Simulation summary

Crystal & Space group & Theory & V/N [Å3/atom] \\
\hline
TaGeAs & Pnma & DFT (r2SCAN) & 17 \\